First-principles data

At the RPBE on r2SCAN geometries level, Mo-site Au at the energy barrier top for 1/2[11-1] shear on (112) in molybdenum (Im-3m, no. 229) (remark: not checked against measurements) shows a segregation energy at the site closest to the fault plane (negative = bound) of -1.074 eV.